DFT results

r²SCAN predicts that an intermetallic FeCo5(11-20) slab in P-6m2 (7.4 Å film) has a vacuum work function of 4.37 eV.
r2SCAN+rVV10 gives a Se_Mo^0 center (next to 6 Se) in MoSeTe in P-6m2 (24-atom cell, from the pure elements) (remark: doubtful: it includes the strain energy of another functional's geometry) a formation energy of 4.70 eV.
SevenNet-0 (machine-learned potential) gives a F_O center (6-fold site) in tetragonal perovskite SrHfO3 (1 in 18) a ΔE_sub of 1.03 eV.
TPSS predicts that the (1 0 0) facet of SrZrO3 (strontium zirconium oxide) in Pnma (8.7 Å film) (remark: doubtful: it includes the strain energy of another functional's geometry) has a surface energy σ of 1.17 J m⁻².